Calculated properties

We ran DFT (r2SCAN) on an O atom (bonded to 3 In and 1 Ga; 2.62 Å from the defect) at an O vacancy holding two H (charge 0; as two H on metals; the missing O was bonded to 3 In and 1 Ga; nearest metals Ga at 1.8 Å, In at 2.3 Å, In at 2.4 Å, In at 2.5 Å and In at 3.6 Å) in a-In–Ga–Zn–O with cation ratio In:Ga:Zn = 10:1:1 (remark: not checked against measurements; a learned potential made the glass; includes a lasting rearrangement of the glass; with the core hole its sign may differ) and found that its initial-state oxygen 1s core-electron binding energy minus its mean value in the film without defects is 0.25 eV and its O 1s binding energy shift in the initial-state approximation, relative to the same atom without the defect is 0.07 eV.
When fluorine occupying one selenium site in a single layer of 2H-WSe$_{2}$ in vacuum with both in-plane lattice constants expanded by 4% is calculated with rev-vdW-DF2 (remark: such values missed their lab check), the (+1/0) CTL above the VBM is 0.49 eV, the (+1/0) CTL below the CBM is 0.60 eV and the position of the +1/0 defect transition level relative to E$_{vac}$ is -4.93 eV.
When the nitrogen–antimony complex ($\mathrm{N_{O}}$–$\mathrm{Sb_{Sn}}$) in rutile SnO$_{2}$ in P4$_{2}$/mnm, #136 (charge +1, spin 1/2, about Cs symmetry, nucleus: O with 1 Sb at 2.00 Å and 2 Sn at 2.12 Å, 2.85 Å from the atom with the most spin, mean of 2 alike) is calculated with hybrid DFT (HSE06), the p contribution to the site's PAW-sphere spin magnetisation is 0.013 electrons.
When the gas-phase dissociative electron attachment e⁻ + GeMe3(NMe2) → GeMe3⁻ + NMe2 is calculated with CCSD(T)//ωB97X-D3(BJ) (remark: not checked against measurements), the thermochemical reaction threshold ΔE(0 K) is 2.11 eV.
We ran DFT (r2SCAN) on an In atom (bonded to 6 O; to 7 O without the defect; 2.45 Å from the defect) at interstitial H (charge +1; as a hydroxyl; nearest metals Zn at 2.3 Å, Zn at 2.4 Å, In at 2.5 Å, Zn at 2.5 Å and Zn at 2.6 Å) in amorphous In-Zn oxide (In:Zn = 1:2) (remark: not checked against measurements; a learned potential made the glass; without the cell's charged background, about 0.2 eV higher per unit of positive charge; with the core hole its sign may differ) and found that its initial-state indium 1s core-electron binding energy minus its mean value in the film without defects is 0.44 eV and its In 1s binding energy shift in the initial-state approximation, relative to the same atom without the defect is 0.19 eV.
When C on S's site in 2H-WS2 in P63/mmc (net spin 0 μB at charge 0 and 1 μB at charge -1) is calculated with r2SCAN + one-dimensional multiphonon theory with HSE06 coupling (remark: other routes probably dominate; such values missed their lab check badly, and real capture can be far faster), the direct multiphonon hole capture cross-section at 300 K, charge state -1 is 7.9e-16 cm².
We ran DFT (r2SCAN) on a Ga atom (bonded to 5 O at 1.86 to 2.21 Å) in amorphous In-Ga-O with In:Ga = 1:5 (defect-free quenched configuration #6) (remark: such values missed their lab check; a learned potential made the glass; the sign means little, as η is near 1) and found that its ⁷¹Ga quadrupolar coupling constant C_Q is -20.2 MHz and its EFG asymmetry parameter η is 0.98.
We ran DFT (PBEsol) on the band of the Ge-Si stretch of Si bonded to three C and Ge (mixed with the motion of the slab's own bonds; one mode per cell) at the reacting site after the step SiMe3(NMe2) → SiMe3* + NMe2* on unpassivated Ge(100) reconstructed into asymmetric dimers with p(2×2) periodicity (cell area 1.3 nm²) (remark: not checked against measurements; the product may have lower forms) and found that its infrared intensity per cell for polarization perpendicular to the surface is 1.6 km/mol.